Formula & Case & Theory & Remark & Initial-state In 1s binding-energy shift (relative to its element's mean in the defect-free film) [eV] & Initial-state In 1s binding-energy shift (relative to the same atom without the defect) [eV] \\
\hline
amorphous In-Ga mixed oxide with a molar In-to-Ga ratio of 3:1 & In atom (bonded to 6 O; 3.18 Å from the defect) at interstitial H (charge -1; as a hydroxyl; nearest metals In at 2.5 Å, In at 2.5 Å, In at 2.6 Å, In at 2.8 Å and In at 3.2 Å) & r2SCAN & not checked against measurements; a learned potential made the glass; metals trap two of the electrons, and in HSE06 such forms are almost never as stable as charge +1; includes a lasting rearrangement of the glass; without the cell's charged background, about 0.2 eV higher per unit of positive charge; with the core hole its sign may differ & -0.74 & -0.16 \\